We ran r²SCAN+rVV10 on TlCrCl3 (#74) and found that its maximum atomic magnetic moment μ_max is 3.50 Bohr magnetons, its magnetic polarization J is 0.39 T, its magnitude of the spin polarisation P at the Fermi energy is 100 % and its energy of the lowest non-ferromagnetic order relative to the ferromagnetic state is 35 meV per magnetic atom. When Li2Zr5N7 (#160) is calculated with r²SCAN, the ρ_calc is 5.81 g/cm3 and the DOS at EF is 0.11 per eV per atom. We ran r²SCAN on Na2BaSi2O6 (#4) and found that its magnetic moment is 0.0 Bohr magnetons per atom. When AlTcI3Cl4 (#186) is calculated with r²SCAN+rVV10, the ρ_calc is 4.07 g/cm3, the formation energy ΔEcp relative to the most competing phases is 47 meV atom⁻¹ and the cohesive energy per atom is 3.23 eV atom⁻¹. When CsAu2P (I41/amd) is calculated with r²SCAN+rVV10, the volume per atom is 33 Å^3/atom. When Ba2Gd3H13 (#1) is calculated with PBE, the volume per atom is 12 Å^3/atom. When Ba2PtH4 (#139) is calculated with HSE06, the theoretical band-gap energy is 2.4 eV. When Ba2Nb3O9 (#65) is calculated with r²SCAN, the formation energy is -3.1 eV atom⁻¹. We ran r²SCAN+rVV10 on scheelite-type potassium tetraoxorhenate(VII) and found that its ρ_calc is 4.91 g/cm3, its formation energy ΔEcp relative to the most competing phases is -206 meV atom⁻¹ and its cohesive energy per atom is 5.45 eV atom⁻¹. Measurements on it find a density of 4.68 g/cm³ (tetragonal). We ran HSE06 on PbPdBr6 (#148) and found that its theoretical lowest direct bandgap is 1.34 eV. We ran r²SCAN on AlSi2P5 (#4) and found that its ρ_calc is 2.92 g/cm3, its formation energy ΔEcp relative to the most competing phases is 38 meV atom⁻¹ and its cohesive energy per atom is 4.00 eV atom⁻¹. We ran HSE06 on Li7N2F (#166) and found that its volume per atom is 10 Å^3/atom. We ran vdW-DF-cx on Sb2TeS (#11) and found that its magnetic moment is 0.0 Bohr magnetons per atom. When GdHS (#187) is calculated with r²SCAN, the formation energy is -1.7 eV atom⁻¹. We ran r²SCAN on Ca2Ir3Pt6B6 (#191) and found that its ρ_calc is 12.79 g/cm3, its cohesive energy per atom is 6.20 eV atom⁻¹ and its DOS at EF is 0.26 per eV per atom. We ran r²SCAN+rVV10 on PtICl (#2) and found that its formation energy is -0.3 eV atom⁻¹.